Computed values

## Li1 Na1 O6 Ta2 [#146]
GGA-PBE results
lowest q = 0 optical phonon frequency ν_opt (minus sign if imaginary): 121.1 cm^-1
mean electronic dielectric constant ε∞: 4.977
static refractive index n(0) averaged over directions: 2.231
birefringence (ne − no): -0.004